{"compound": "Ta₃MoSnP₃", "space_group": "Amm2, #38", "method": "PBEsol", "average DOS within approximately ±0.2 eV of the Fermi level [states/eV per atom]": 0.418, "Hill shear modulus [GPa]": 86.06, "modulus of elasticity (Hill average) [GPa]": 223.4, "polycrystalline Poisson's ratio ν (Hill average)": 0.298, "speed of sound (longitudinal, polycrystalline) [km/s]": 5.279, "polycrystalline transverse sound velocity [km/s]": 2.830}
{"compound": "SiSn", "space_group": "P6₃mc, #186", "system": "ε_biax = +2% in the (0001) plane, all other strains zero", "method": "r2SCAN", "softest optical mode frequency at q = 0 (negative if unstable) [cm-1]": 30.42}
{"compound": "RbY₂TlSe₄", "space_group": "P6̄m2, #187", "method": "PET-OMat-S (machine-learned potential)", "bulk modulus B [GPa]": 36}
{"compound": "Sn₅S₂Se₂Te", "space_group": "R3m, #160", "system": "(101̄0) in-plane biaxial strain of -2.4%", "method": "r2SCAN+rVV10", "remark": "doubtful: the cell's symmetry or starting geometry may have kept it from a lower structure", "computed bandgap [eV]": 0.00}
{"compound": "ZrTi₂Si₂", "space_group": "P4/mbm, #127", "method": "vdW-DF-cx", "remark": "doubtful: it includes the strain energy of another functional's geometry", "formation enthalpy [eV per atom]": -0.81}
{"compound": "B20 RuGe", "space_group": "P213", "method": "optB88-vdW", "formation enthalpy [eV per atom]": -0.11}
{"compound": "NiAs-type SnCu", "space_group": "P6₃/mmc, #194", "system": "(101̄0) in-plane biaxial strain of +2.4%", "method": "WC", "average DOS within approximately ±0.2 eV of the Fermi level [states/eV per atom]": 0.341, "mean Fermi speed [10⁵ m/s]": 11.34}
{"compound": "YScCu2O2Se2", "space_group": "P4mm", "method": "SevenNet-0+D3(BJ) (machine-learned potential)", "stiffness matrix element C44 [GPa]": 15.20, "polycrystalline Poisson's ratio ν (Hill average)": 0.375}
{"compound": "Hf₂N₂Se", "space_group": "Immm, #71", "method": "r2SCAN", "a-axis lattice constant [angstrom]": 3.564, "b [angstrom]": 4.107, "unit-cell edge length c [angstrom]": 11.85, "crystallographic density D_x [g cm⁻³]": 8.886, "nearest-neighbor distance averaged over all atoms [angstrom]": 2.249}
{"compound": "CoAg₃C₆As₆", "space_group": "P3̄1m, #162", "method": "PBEsol", "conduction-band effective mass [mₑ]": 0.86}
{"compound": "AuF2", "space_group": "Cmce", "system": "-1% uniaxial strain along [001]", "method": "vdW-DF2", "remark": "doubtful: the differences between the cells may be largely numerical noise or rounding", "softest optical mode frequency at q = 0 (negative if unstable) [cm-1]": 47.69}
{"compound": "La₂Se₃", "space_group": "C2/m, #12", "method": "r2SCAN", "crystallographic density D_x [g cm⁻³]": 4.897, "nearest-neighbor distance averaged over all atoms [angstrom]": 2.990, "a-axis lattice constant [angstrom]": 7.606, "b [angstrom]": 13.14, "unit-cell edge length c [angstrom]": 7.412, "lattice parameter β (conventional cell) [°]": 109.5, "experimental value": "La2Se3 (I-43d): density 6.32 g/cm³"}
{"compound": "PtAg", "space_group": "Fddd, #70", "method": "PET-MAD-S 1.6 (machine-learned potential)", "V/N [Å3/atom]": 16.2}
{"compound": "La₂Zr₃Zn₂", "space_group": "R3m, #160", "method": "PET-MAD-S 1.6 (machine-learned potential)", "V/N [Å3/atom]": 24.5}
{"compound": "Pt7Ni", "space_group": "Fm-3m", "method": "PET-OMat-S (machine-learned potential)", "formation enthalpy [eV per atom]": -0.03}
{"compound": "ScAlTa₂O₈", "space_group": "Cmmm, #65", "method": "r2SCAN", "directionally averaged hole effective mass (harmonic mean) [mₑ]": 1.953}
{"compound": "YLuPAsO₈", "space_group": "I4̄m2, #119", "method": "r2SCAN+D3(BJ)", "softest optical mode frequency at q = 0 (negative if unstable) [cm-1]": 97.49, "average electronic part of the relative permittivity": 3.270, "directionally averaged long-wavelength refractive index": 1.808, "optical birefringence (extraordinary minus ordinary)": 0.099}
{"compound": "GaGeSb", "space_group": "P3̄m1, #164", "method": "r2SCAN", "formation enthalpy [eV per atom]": -0.07}
{"compound": "TaW2N3", "space_group": "P63mc", "method": "HSE06", "average DOS within approximately ±0.4 eV of the Fermi level [states/eV per atom]": 0.552}
{"compound": "Sc₄Zr₂Cr₂ON", "space_group": "I4/mmm, #139", "method": "r2SCAN", "remark": "doubtful", "softest optical mode frequency at q = 0 (negative if unstable) [cm-1]": -80.95}
{"compound": "Rb₄HCl₂Br", "space_group": "P2/m, #10", "system": "-1% [100] uniaxial strain", "method": "r2SCAN", "softest optical mode frequency at q = 0 (negative if unstable) [cm-1]": 36.20}
{"compound": "Ca2AlC4", "space_group": "I4/mmm", "method": "PBEsol", "softest optical mode frequency at q = 0 (negative if unstable) [cm-1]": -260.6}
{"compound": "AgIn₂", "space_group": "P4/nmm, #129", "method": "LDA", "average DOS within approximately ±0.2 eV of the Fermi level [states/eV per atom]": 0.352}
{"compound": "Ga₅P₄As", "space_group": "I4̄m2, #119", "method": "r2SCAN", "bulk modulus B [GPa]": 85}